4H-silicon carbide, B_i, 4H polytype, charge +2, spin 1/2, about C3v symmetry, nucleus: C with 4 Si at 1.87 to 1.89 Å, 2.92 Å from the atom with the most spin, mean of 3 alike by r2SCAN on HSE06 geometries (remark: in a test radical the isotropic part was over 25% off the all-electron value) -> carbon-13 contact hyperfine coupling 7.27 MHz, ¹³C anisotropic hyperfine parameter b (A∥ = a + 2b) 1.60 MHz